Task: estimate the GGA-PBEsol result for diffusion of the pair of substitutional Cl and a vacancy on Si sites along the (101) twin boundary in C54 TiSi2 (axes labelled shortest to longest as a, b, c) (remark: not checked against measurements).
Answer: point-defect segregation energy from bulk TiSi2 (negative if exothermic) -1.34 eV